formula  system  theory  remark  smallest bond length d(O–Hf) [Å]  d_max(O–Hf) [Å]  surface–adsorbate O–Si bond length [Å]
surface-hydroxylated m-HfO2(-111) (2.3 OH_t and 2.3 OH_br per nm²)  surface O atom (bonded to 3 Hf, and to Si of the adsorbate; 1.4 Å below the adsorbate-free surface's top heavy atom) beside the adsorbed product of the step O-SiH2(NEt2)* + H2O → O-SiH2(OH)* + HNEt2 (earlier: SiH2(NEt2)2 binds at O-H and loses NEt2 as HNEt2), coverage = 0.76/nm2  r2SCAN+rVV10  the product may have lower forms  2.21  2.34  1.76